compound  symmetry  case  theory  remark  E_opt (vertical), electron photoionization to the conduction band from charge -1 [eV]
monoclinic HfO2  P21/c  interstitial F next to interstitial H, net spin 0 μB at charge 0 and 1 μB at charge -1  hybrid DFT (HSE06)  one charge is never the lowest (negative U); such energies were too low in their lab check  1.10